When orthorhombic AgBiHg2Ti4O12 in Immm is calculated with r²SCAN+rVV10, the formation energy is -2.26 eV atom⁻¹.

We ran r²SCAN+U on cubic Bi4Ti3O12 in I-43d and found that its formation energy is -2.28 eV atom⁻¹.

When orthorhombic TiV3Mn6Fe8Si6 in Pmmm is calculated with r²SCAN, the formation energy is -0.35 eV atom⁻¹.

When tetragonal BeIn2GeN4 in I-4 is calculated with r²SCAN+rVV10, the formation energy is -0.42 eV atom⁻¹.

We ran r²SCAN on tetragonal GaGe2 in I4_1/amd and found that its formation energy is 0.08 eV atom⁻¹.

We ran r²SCAN on orthorhombic Mo4TcSiB2 in Amm2 and found that its formation energy is -0.34 eV atom⁻¹.

When tetragonal CdZn3Se2S2 in P-4m2 is calculated with HSE06, the formation energy is -0.87 eV atom⁻¹.

We ran r²SCAN+U on orthorhombic YTiO3 in Pnma and found that its formation energy is -3.53 eV atom⁻¹.